| compound | system | method | remark | log10 of the forward rate constant in s⁻¹ at 200 °C | log10 of the forward rate constant in s⁻¹ at 300 °C | log10 of the forward rate constant in s⁻¹ at 400 °C | log10 of the site-normalized backward rate constant in s⁻¹ at unit coverages, 300 °C |
|---|---|---|---|---|---|---|---|
| IrO(acac)(ads) → IrO(ads) + acac(ads) on Ir(100) | acac: acetylacetonate | harmonic transition-state theory on rev-vdW-DF2 | this method missed its lab check on barriers; the barrier may be too low, as DFT didn't follow the whole path | 2.1 | 4.1 | 5.5 | -5.6 |